First-principles data

Calculations on the reaction Sr* + 2 F* + 2 HI(g) → Sr vacancy + SrI2(g) + 2 HF(g) at a top Sr atom (originally bonded to 7 F) on SrF<sub>2</sub>(111) surface (1.29 nm² cell) with RPBE//r2SCAN+rVV10 (remark: r2SCAN+rVV10 missed its lab check on which materials etch) yield a net reaction energy per atom removed of 4.45 eV.